With WC, we obtain for Sc3Al3PNO6 in Cm, No. 8 (remark: doubtful: it includes the strain energy of another functional's geometry) an E_f of -2.6 eV per atom.